compound, space group, theory, formation enthalpy [eV per atom], experiment
Mn2Fe2PS3, No. 38, DFT-r2SCAN, -0.66, -
PbSe, I41/amd, r2SCAN+rVV10, -0.63, PbSe (Fm-3m): formation enthalpy -102.9 kJ/mol (298 K)
Hf3Nb7Cu4, P4/mmm, DFT-r2SCAN, -0.07, -
Y6Zr3W3N16, No. 6, DFT-r2SCAN, -1.54, -